Simulation summary

- dried a-SiO2 slab with a free OH coverage of 1.4 nm⁻² and strained Si exposed at the surface, O atom (in CH3O3S; bonded to S, and to Si of the surface) of reacted MeSO3H (split into CH3O3S (on Si) and H (on O)), coverage 0.69 per nm²: r2SCAN ΔSCF on r2SCAN+rVV10 geometries (remark: its lab check passed, but had no case like this; one small patch, and a learned potential made the glass; the surface is metastable, as it has a lower form; other products may be lower) O 1s XPS peak position on a binding-energy scale zeroed at the adsorbate-free surface's vacuum level and calibrated with one measured line 539.38 eV, O 1s binding energy shift relative to the substrate peak 1.22 eV, initial-state contribution to the substrate-referenced oxygen 1s binding-energy shift 1.36 eV, final-state component of the O 1s CLS (referenced to the substrate line) -0.14 eV